HSE06 + one-dimensional multiphonon theory predicts that the vacancy–vacancy complex (V(Si)–V(Si)) in 4H-silicon carbide (on the hexagonal site of Si and the hexagonal site of Si, net spin 6 μB at charge -2 and 5 μB at charge -3, in a metastable form at charge -2) (remark: the same atoms are lower as another defect; the spin is unsure; the pair isn't bound at some charges; other routes probably dominate; such values missed their lab check badly, and real capture can be far faster) has a direct MPE electron capture cross section at 300 K (initial charge -2) of 2.7e-24 cm², a direct MPE electron capture cross section at 450 K (initial charge -2) of 1.6e-23 cm², a direct multiphonon rate coefficient for electron capture at T = 300 K into the defect with initial charge q = -2 of 5.3e-17 cm³/s and a thermal activation energy of σn near 300 K, electron capture at q = -2 of 0.11 eV.